Computed values

amorphous InGaZnO₄ quenched at 270 K/ps, Zn atom (neighbours O at 1.88, 1.93, 1.98 and 2.32 Å; nearest metal In at 2.80 Å; 4.78 Å from the defect) at an O vacancy holding one H (charge 0; as H on metal; the missing O was bonded to 2 In and 2 Zn; nearest metals Zn at 1.7 Å, Zn at 1.7 Å, In at 2.7 Å, Ga at 3.0 Å and In at 3.2 Å) by r²SCAN (remark: a learned potential made the glass; the structure isn't a minimum in HSE06; it may ionize in a larger cell; this form is never the stable one in HSE06) → local s spin magnetization inside the PAW sphere 0.000 electrons, p contribution to the atom's net spin in its projector augmented-wave (PAW) sphere 0.015 electrons, d-orbital spin population in the atom's PAW sphere 0.027 electrons